Computed values

- an adlayer of CN on Pt(111), 1.29 nm² cell: RPBE//rev-vdW-DF2 mean formation energy per adsorbate (0.8 per nm², against CH4(g), NH3(g) and H2(g)) 3.27 eV, mean formation energy per adsorbate (3.1 per nm², against CH4(g), NH3(g) and H2(g)) 3.37 eV, mean formation energy per adsorbate (4.7 per nm², against CH4(g), NH3(g) and H2(g)) 3.37 eV, mean formation energy per adsorbate (6.2 per nm², against CH4(g), NH3(g) and H2(g)) 3.46 eV, mean formation energy per adsorbate (7.8 per nm², against CH4(g), NH3(g) and H2(g)) 3.56 eV, mean formation energy per adsorbate (9.3 per nm², against CH4(g), NH3(g) and H2(g)) 3.67 eV
- adlayer of IrCp on Ir(211), 1.82 nm² cell: r²SCAN+rVV10//rev-vdW-DF2 (remark: not checked against measurements; lies above a mixture of thinner and denser layers in rev-vdW-DF2) mean formation energy per adsorbate (3.8 per nm², against Ir(s), CH4(g) and H2(g)) 5.34 eV
- adsorbed CH₃O on the Ni/Si-terminated (111) surface of NiSi, 1.16 nm² cell: RPBE//rev-vdW-DF2 (remark: not checked against measurements; the surface itself rearranges; may be far too high, as forms that rebuild the surface were set aside) mean formation energy per adsorbate (11.2 per nm², against CH4(g), H2O(g) and H2(g)) 1.61 eV
- an adlayer of CH3O on Si-terminated Mo5Si3(110), 1.01 nm² cell: r²SCAN+rVV10//rev-vdW-DF2 (remark: not checked against measurements; the surface itself rearranges; at best metastable in rev-vdW-DF2) mean formation energy per adsorbate (11.9 per nm², against CH4(g), H2O(g) and H2(g)) 0.81 eV
- an adlayer of atomic N on Ru(0001), 1.02 nm² cell: RPBE//rev-vdW-DF2 mean formation energy per adsorbate (1.0 per nm², against N2(g)) -0.75 eV, mean formation energy per adsorbate (3.9 per nm², against N2(g)) -0.61 eV, mean formation energy per adsorbate (5.9 per nm², against N2(g)) -0.39 eV, mean formation energy per adsorbate (7.9 per nm², against N2(g)) -0.20 eV, mean formation energy per adsorbate (9.8 per nm², against N2(g)) 0.03 eV, mean formation energy per adsorbate (11.8 per nm², against N2(g)) 0.22 eV
- atomic I adlayer on Ni(111), 0.85 nm² cell: r²SCAN+rVV10//rev-vdW-DF2 (remark: not checked against measurements) mean formation energy per adsorbate (8.3 per nm², against I2(g)) -1.75 eV
- layer of O adatoms on the Si-terminated (101̄2) surface of TaSi₂, 1.53 nm² cell: rev-vdW-DF2 (remark: not checked against measurements; the surface itself rearranges) mean formation energy per adsorbate (13.8 per nm², against O2(g)) -3.82 eV, mean formation energy per adsorbate (15.7 per nm², against O2(g)) -3.77 eV
- adsorbed layer of O atoms on Co/Si-terminated CoSi₂(110), 1.21 nm² cell: optB88-vdW//rev-vdW-DF2 (remark: not checked against measurements; the surface itself rearranges; lies above a mixture of thinner and denser layers in rev-vdW-DF2; may be far too high, as forms that rebuild the surface were set aside) mean formation energy per adsorbate (14.8 per nm², against O2(g)) -3.53 eV
- C₂H₅ adlayer on Al-terminated Al₃Ta(110), 1.4 nm² cell: optB88-vdW//rev-vdW-DF2 (remark: not checked against measurements) mean formation energy per adsorbate (6.5 per nm², against CH4(g) and H2(g)) 1.18 eV, mean formation energy per adsorbate (7.2 per nm², against CH4(g) and H2(g)) 1.36 eV
- OH/Mo(111), 1.2 nm² cell: r²SCAN+rVV10//rev-vdW-DF2 mean formation energy per adsorbate (0.8 per nm², against H2O(g) and H2(g)) -1.41 eV, mean formation energy per adsorbate (3.3 per nm², against H2O(g) and H2(g)) -1.54 eV, mean formation energy per adsorbate (5.8 per nm², against H2O(g) and H2(g)) -1.53 eV, mean formation energy per adsorbate (7.5 per nm², against H2O(g) and H2(g)) -1.53 eV, mean formation energy per adsorbate (9.2 per nm², against H2O(g) and H2(g)) -1.45 eV, mean formation energy per adsorbate (11.6 per nm², against H2O(g) and H2(g)) -1.31 eV
- BH/W(110), 1.14 nm² cell: rev-vdW-DF2 (remark: lies above a mixture of thinner and denser layers in rev-vdW-DF2) mean formation energy per adsorbate (2.6 per nm², against BH3(g) and H2(g)) -2.07 eV, mean formation energy per adsorbate (10.5 per nm², against BH3(g) and H2(g)) -2.02 eV
- adlayer of NbCp on Si-terminated NbSi2(10-12), 2.05 nm² cell: r²SCAN+rVV10//rev-vdW-DF2 (remark: not checked against measurements) mean formation energy per adsorbate (0.5 per nm², against Nb(s), CH4(g) and H2(g)) 3.70 eV, mean formation energy per adsorbate (1.0 per nm², against Nb(s), CH4(g) and H2(g)) 3.69 eV, mean formation energy per adsorbate (1.5 per nm², against Nb(s), CH4(g) and H2(g)) 3.84 eV, mean formation energy per adsorbate (3.9 per nm², against Nb(s), CH4(g) and H2(g)) 4.64 eV
- adlayer of atomic Ti on Si/Ti-terminated C54-TiSi2(131) (axes a < b < c), 1.11 nm² cell: optB88-vdW//rev-vdW-DF2 (remark: not checked against measurements; lies above a mixture of thinner and denser layers in rev-vdW-DF2; the program warned about an electronic state) mean formation energy per adsorbate (10.9 per nm², against Ti(s)) 0.13 eV, mean formation energy per adsorbate (12.7 per nm², against Ti(s)) 0.11 eV
- CH₃O-covered Si-terminated PtSi(011) (cell axes b < a < c), 1.58 nm² cell: rev-vdW-DF2 (remark: not checked against measurements) mean formation energy per adsorbate (0.6 per nm², against CH4(g), H2O(g) and H2(g)) -0.47 eV, mean formation energy per adsorbate (2.5 per nm², against CH4(g), H2O(g) and H2(g)) -0.51 eV, mean formation energy per adsorbate (3.8 per nm², against CH4(g), H2O(g) and H2(g)) -0.51 eV, mean formation energy per adsorbate (5.1 per nm², against CH4(g), H2O(g) and H2(g)) -0.52 eV
- an adlayer of SiH on Cu(111), 0.9 nm² cell: optB88-vdW//rev-vdW-DF2 (remark: at best metastable in rev-vdW-DF2) mean formation energy per adsorbate (14.4 per nm², against SiH4(g) and H2(g)) 0.01 eV
- an adlayer of SiH on Si-terminated Mo3Si(110), 1.35 nm² cell: r²SCAN+rVV10//rev-vdW-DF2 (remark: not checked against measurements) mean formation energy per adsorbate (14.0 per nm², against SiH4(g) and H2(g)) -0.22 eV